First-principles data

compound  space group  functional  theoretical band gap Eg [eV]
KBaBO3  C2/m  TASK  5.69
Na2MgSnS4  P2/m  HSE06  1.63